Computed values

Formula  Space group  System  Method  Remark  Radial force constant kr between Mn and each of its 4 nearest Si neighbours [eV/Å²]
diamond cubic Si  Fd-3m  Mn on Si's site, charge +1, 2 unpaired electrons  DFT-PBEsol  from a small supercell, whose images affect the defect strongly; sensitive to a small gap between the defect's levels  6.6